Computed values

[r²SCAN+rVV10] α-cristobalite SiO2(101) surface with 4.9 OCH3/nm², band of the O-C stretch of CH3 bonded to O (mixed with the Si-O stretch of O bonded to C and Si; 8 modes per cell), simulation cell of 1.6 nm² (remark: such values missed their lab check in r2SCAN+rVV10): mean harmonic wavenumber weighted by IR intensity = 1136 cm^-1, harmonic band position after H → D exchange = 1158 cm^-1